Calculated properties

crystal	system	functional	remark	result
a-SiO2 (4.1 OH/nm²)	reaction O-H* + Si(nBu)(OH)3 → O-Si(nBu)(OH)2* + H2O (Si(nBu)(OH)3 = butyltrihydroxysilane), 10 Pa gas pressure, 1.45 nm² cell	transition-state theory on ωB97M-V//r2SCAN+rVV10	not checked against measurements; one patch of a glass that a learned potential made; the slab has a lower form; with estimated vibrations	Arrhenius activation energy of desorption of the gaseous product (250 °C) 0.46 eV; log10 of the rate constant of desorption of the gaseous product in s⁻¹ (250 °C) 10.0
clean TiN(100)	full inhibitor layer of benzaldehyde (bound by benzaldehyde → benzaldehyde*), supercell area 1.78 nm², surface density 2.2 molecules per nm²	r2SCAN+rVV10	some of the full layer's molecules are radicals	work function 3.71 eV
NiSi(010) (bare, space group Pnma, shortest axis b)	reaction MoO2Cl2 → MoOCl2* + O*, 10 Pa gas pressure, 1.13 nm² cell	transition-state theory on rev-vdW-DF2//r2SCAN+rVV10	this method missed its lab check on sticking probabilities; a structure isn't fully relaxed; includes a rearrangement of the surface; other bonds change too; the adsorbed molecule has a nearly broken bond; the slab has a lower form	log10 of the rate constant of the reaction from the adsorbed state in s⁻¹ (250 °C) -1.6
AlN(0001), with NH2 on three in four of the top Al atoms and NH3 on the rest, carrying the product of N-H* + Ru(acac)3 → N-Ru(acac)2* + Hacac	reaction Ru(acac)2* + H2 → RuH(acac)* + Hacac, 1.00 nm² periodic slab model	r2SCAN+rVV10	the polar slab has an unscreened field; the precursor's own reaction is doubtful	length of the new Ru-H bond in the product 1.56 Å
hydroxylated h-La2O3(0001) with 10.0 OH nm⁻²	reaction Ru(tmm)(CO)3 → RuC7H6O3* (in which the surface's O-H bond parts; Ru(tmm)(CO)3 = tricarbonyl(trimethylenemethane)ruthenium) at a full inhibitor layer of butanethiol (bound by BuSH + OH* → C4H9S* + H2O; 5.8 per nm²), less one molecule per cell,, 10 Pa gas pressure, 1.20 nm² cell	transition-state theory on r2SCAN+rVV10	not checked against measurements; a higher saddle may lie on the way; an unconfirmed saddle; the slab has a lower form; the surface has many forms, and lower ones may exist; with estimated vibrations	Arrhenius activation energy of the reaction from the adsorbed state (250 °C) 2.29 eV; log10 of the prefactor of the reaction from the adsorbed state in s⁻¹ (250 °C) 12.3; log10 of the rate constant of the reaction from the adsorbed state in s⁻¹ (250 °C) -9.8; log10 of the forward rate per site in s⁻¹, ignoring the reverse reaction (250 °C) -18.2
amorphous HfO2 with 6.7 OH per nm²	diethylzinc adsorbed on a full inhibitor layer of aniline (bound by aniline + OH* → C6H6N* + H2O; 4.2 per nm²), 1.19 nm² cell	HSE06-D3(BJ)//r2SCAN+rVV10	not checked against measurements; one patch of a glass that a learned potential made	molecular adsorption energy (negative if bound) -0.62 eV
a-Si3N4 with 4.3 NH2/nm² and 4.3 NH/nm²	reaction N-H* + Ru(dmpd)2 → N-Ru(dmpd)* + Hdmpd (Ru(dmpd)2 = bis(2,4-dimethylpentadienyl)ruthenium), 10 Pa gas pressure, 1.16 nm² cell	transition-state theory on HSE06-D3(BJ)//r2SCAN+rVV10	r2SCAN+rVV10 missed its lab check on sticking probabilities; an upper limit; its edge-sharing tetrahedra may be unusually reactive; one patch of a glass that a learned potential made; the slab has a lower form	log10 of the net rate per site in s⁻¹, ignoring competing reactions (150 °C) -5.1; log10 of the net rate per site in s⁻¹, ignoring competing reactions (250 °C) -4.5
clean Cu(111) surface	HfCl4 adsorbed on a full inhibitor layer of 1,3-diisopropylimidazol-2-ylidene (bound by IiPr → IiPr*; 1.3 per nm²), less one molecule per cell,, 1.48 nm² periodic slab model	optB88-vdW//r2SCAN+rVV10	not checked against measurements	molecular adsorption energy (negative if bound) -1.25 eV
bare amorphous Al2O3	tricarbonyl(2,3-dimethylbutadiene)ruthenium adsorbed, 1.11 nm² cell, gas at 10 Pa	transition-state theory on r2SCAN+rVV10	one patch of a glass that a learned potential made	log10 of the equilibrium fractional coverage by the intact molecule, ignoring reactions (250 °C) -4.3
amorphous MoO3 with 4.1 OH per nm² (a model of molybdenum's native oxide)	reaction O-H* + MoO2Cl2 → O-MoO2Cl* + HCl at a full inhibitor layer of bis(dimethylamino)dimethylsilane (bound by SiMe2(NMe2)2 + H* → SiC4H12N* + C2H7N; 2.0 per nm²), less one molecule per cell,, 1.46 nm² cell	optB88-vdW//r2SCAN+rVV10	not checked against measurements; one patch of a glass that a learned potential made	transition-state energy (relative to the separated reactants) -0.36 eV; activation barrier (from the adsorbed state) 0.49 eV; shift of the transition-state energy by the inhibitor (inhibited less uninhibited surface, each at its best site) -0.36 eV; reaction energy (from the separated reactants to the adsorbed products) -0.78 eV; reaction energy (from the separated reactants to the separated products) -0.46 eV
clean Ru(0001) surface	reaction [C4H10O3P]H* + HfCl4 → [C4H10O3P]HfCl3* + HCl at a full inhibitor layer of butylphosphonic acid (bound by BuPO3H2 → PC4H10O3* + ½ H2; 5.7 per nm²), less one molecule per cell,, 10 Pa gas pressure, 1.57 nm² cell	transition-state theory on r2SCAN+rVV10	not checked against measurements; the reference layer relaxed to a lower form; with estimated vibrations	Arrhenius activation energy of desorption of the gaseous product (250 °C) 0.35 eV; log10 of the prefactor of desorption of the gaseous product in s⁻¹ (250 °C) 15.6; log10 of the rate constant of desorption of the gaseous product in s⁻¹ (250 °C) 12.2
W(110) with a (2×1) overlayer of 0.5 ML O in threefold hollow sites	bis(ethylcyclopentadienyl)ruthenium adsorbed on a full inhibitor layer of (dimethylamino)trimethylsilane (bound by SiMe3(NMe2) → SiC3H9* + C2H6N*; 1.2 per nm²), 1.70 nm² periodic slab model	r2SCAN+rVV10	-	shortest distance from the molecule's H to the surface's W 3.14 Å; height of the precursor's Ru above the undisturbed layer's top heavy atom 1.8 Å; net Bader charge of the adsorbed molecule 0.00 e
disordered RuO2 layer on Ru(0001), with 3.8 OH per nm² (a model of ruthenium's native oxide)	reaction O-[C4H12NSi]* + Ru(EtCp)2 → O-Ru(EtCp)* + [C4H12NSi]EtCp (Ru(EtCp)2 = bis(ethylcyclopentadienyl)ruthenium) at a full inhibitor layer of bis(dimethylamino)dimethylsilane (bound by SiMe2(NMe2)2 + H* → SiC4H12N* + C2H7N; 1.9 per nm²), 1.57 nm² cell, gas at 10 Pa	transition-state theory on optB88-vdW//r2SCAN+rVV10	not checked against measurements; from a constrained structure, not a true saddle; its electronic state is in doubt; one patch of a glass that a learned potential made; the final products' energy is unknown; with estimated vibrations	log10 of the net rate per site in s⁻¹, ignoring competing reactions (150 °C) -52.7; log10 of the net rate per site in s⁻¹, ignoring competing reactions (250 °C) -42.8; log10 of the net rate per site in s⁻¹, ignoring competing reactions (350 °C) -36.1
Mo(110) with a (2×1) overlayer of 0.5 ML O in threefold hollow sites	reaction Hf(NMe2)4 → C8H23HfN4* + H* (by C-H scission, on the surface's metal atoms; Hf(NMe2)4 = tetrakis(dimethylamido)hafnium) at a full inhibitor layer of butanethiol (bound by BuSH → C4H9S* + ½ H2; 5.0 per nm²), less one molecule per cell,, 10 Pa gas pressure, 1.82 nm² cell	transition-state theory on r2SCAN+rVV10	not checked against measurements; an unconfirmed saddle; the inhibitors move aside, over an unknown barrier; the reference layer relaxed to a lower form; with estimated vibrations	Arrhenius activation energy of the reaction from the adsorbed state (250 °C) 1.49 eV; log10 of the prefactor of the reaction from the adsorbed state in s⁻¹ (250 °C) 7.8; log10 of the rate constant of the reaction from the adsorbed state in s⁻¹ (250 °C) -6.6; log10 of the reaction probability per collision (250 °C) -19.9
clean Co(0001) surface	reaction Co(CO)3(NO) → O* + C3CoNO3*, 0.84 nm² periodic slab model	RPBE//r2SCAN+rVV10	not checked against measurements	reaction energy (from the separated reactants to the adsorbed products, with the surface annealed) -2.24 eV
wurtzite CoO(0001) with 5.7 bridging OH per nm² (a model of native cobalt oxide)	reaction Ru(tmm)(CO)3 → Ru(tmm)(CO)2* + CO (Ru(tmm)(CO)3 = tricarbonyl(trimethylenemethane)ruthenium) at a full inhibitor layer of butylphosphonic acid (bound by BuPO3H2 → PC4H10O3* + H*; 2.8 per nm²), 1.40 nm² periodic slab model	r2SCAN+rVV10	-	reacting Ru-O distance at the transition state 2.82 Å; reacting Ru-C distance at the transition state 3.03 Å